Computed values

Calculations on the Sn_{Hf}–Ta_{Hf} pair in monoclinic hafnium oxide (P21/c) (lowest-energy configuration for each charge state) with HSE (remark: not checked against measurements) yield a relaxation volume (charge -1, Fermi level at the valence band top) of 10.4 Å³, a relaxation volume (charge -1, Fermi level at the conduction band bottom) of 10.4 Å³, a slope of the formation energy with tensile biaxial strain in the (001) plane (charge -1, Fermi level at the valence band top) of -133 meV/% and a slope of the formation energy with tensile strain under uniaxial stress along [100] (charge -1, Fermi level at the valence band top) of -85 meV/%.
With rev-vdW-DF2, we obtain for SiHI2 adsorbed on Si-terminated IrSi(011) (axes b < a < c) precovered with 2.5 CH2CHCH2 per nm² (1.57 nm² cell) (remark: the layer rearranges into a higher form than its reference, and a lower one may exist) a shortest bond from adsorbate Si to surface Ir of 2.29 Å, a shortest bond from adsorbate H to surface Ir of 1.81 Å, a shortest bond from adsorbate I to surface Si of 2.83 Å, a longest I-Si bond length within the adsorbate of 2.66 Å and a Si-H bond length within the adsorbate of 1.67 Å.
Calculations on the Hf_{Si}–Na_{i} pair in α-quartz silica (net charge +1 e) with r²SCAN (remark: such values missed their lab check) yield an initial-state O 1s binding-energy shift from the perfect crystal (one atom 3.0 Å from the defect's centre) of 1.15 eV, an initial-state Si 2p binding-energy shift from the perfect crystal (one atom 3.1 Å from the defect's centre) of 1.09 eV, an initial-state Si 2p binding-energy shift from the perfect crystal (one atom 3.3 Å from the defect's centre) of 1.10 eV, an initial-state O 1s binding-energy shift from the perfect crystal (one atom 3.3 Å from the defect's centre) of 1.29 eV, an initial-state O 1s binding-energy shift from the perfect crystal (one atom 3.6 Å from the defect's centre) of 0.35 eV and an initial-state O 1s binding-energy shift from the perfect crystal (one atom 4.0 Å from the defect's centre) of 1.22 eV.
Calculations on an In atom (bonded to 5 O at 2.05 to 2.49 Å) in amorphous oxide with a metal composition of In:Ga:Zn = 2:1:3 (undefected host, quenched structure no. 3) with r²SCAN with semicore states (remark: such values missed their lab check, which had only other elements; a learned potential made the glass) yield a quadrupole coupling C_Q of ¹¹⁵In of -193 MHz.
With PBEsol on r²SCAN geometries, we obtain for the point defect Ga_{i} in hexagonal tungsten carbide (P-6m2) (remark: not checked against measurements) a solution energy (against bulk Ga) of 8.04 eV.
Calculations on ethylenediamine-promoted Si–O bond hydrolysis of the SiO2 cluster model Si(OSiH3)3-OH in water (3 additional explicit H₂O, etchant at 1 mol L⁻¹, associative reaction path) with PBE0-D3(BJ)/SMD//B3LYP-D4 (remark: this method missed its lab check; the change with temperature is unreliable) yield a log10 of the Eyring rate per bond in s⁻¹ (80 °C, 1 mol/L of etchant) of 3.0.
Calculations on Pd diffusion along the coincidence interface of Rh(111) with Ti-terminated TiN(111) (matched at 16:13 surface cells, rotated by 13.9°, TiN strained by -0.4% and -0.4%) with GGA-PBEsol (remark: the same calculation in r2SCAN missed its lab check; an idealized interface; metastable, as the host can rebuild around the defect) yield an energy of the pair of substitutional Pd and a vacancy on Rh sites above the most stable state of Pd there of 1.48 eV.
With r²SCAN+rVV10, we obtain for the band of the rock of BH2 bonded to two Si (mixed with the twist of BH2 bonded to two Si; one mode per cell) at the reacting site after the step B2H6(g) → BH3* + BH3(g) (at the two atoms of one dimer (bare Si and bare Si)) on otherwise H-covered Si(001)-2×1 (2.4 nm² cell) (remark: not checked against measurements; the product may have lower forms) an infrared intensity (per cell, field normal to the surface) of 0.0 km/mol.